Simulation summary

Formula & Case & Theory & Remark & pre-reaction adsorption energy (negative = energetically favorable) [eV] & E(separated products) − E(separated reactants) [eV] & ΔE (separated reactants → adsorbed products, before desorption) [eV] \\
\hline
α-cristobalite SiO2(101) with 4.9 single silanols per nm² & reaction O-AlMe2* + H2 → O-AlHMe* + CH4 (co-reactant's ligand exchange; following O-H* + AlMe3 → O-AlMe2* + CH4; the grafted Al is bonded to one O and one OH of the surface), 1.63 nm² cell & HSE06-D3(BJ)//r²SCAN+rVV10 with a ωB97M-V cluster correction & not checked against measurements & -0.06 & -0.22 & 0.26 \\